Computed values

Calculations on a Sc–B defect pair (Sc_Ga–B_Ga) in hexagonal gallium(III) nitride (charge +1, spin 1/2, about Cs symmetry, nucleus: Ga with 4 N at 1.92 to 1.96 Å, 1.96 Å from the atom with the most spin) with PBEsol on HSE06 geometries yield a ⁶⁹Ga nuclear quadrupole coupling eQV_zz/h of 11.0 MHz and a Voronoi atomic spin population ρ of 0.000 electrons.
With HSE06 hybrid DFT, we obtain for a H–Ti defect pair (H_i–Ti_Ga) in β-gallia (charge +1, spin 1/2, on the Ga site with 6 O at a mean 2.00 Å, about C1 symmetry, nucleus: Ga with 4 O at 1.83 to 1.87 Å, 3.42 Å from the atom with the most spin) a ⁶⁹Ga nuclear quadrupole coupling eQV_zz/h of 16.3 MHz, an EFG asymmetry parameter η of 0.64, a Voronoi atomic spin population ρ of 0.002 electrons, a spin-up minus spin-down s occupation in the atom's PAW sphere of 0.001 electrons and an atomic p spin population ρp (PAW sphere) of 0.001 electrons.